DFT results

Compound & Symmetry & Case & Theory & γ_surf [J m⁻²] \\
\hline
LaNi₂P₂(100) & I4/mmm, no. 139 & 6.0 Å thin film & PET-OMat-S (machine-learned potential) & 1.20 \\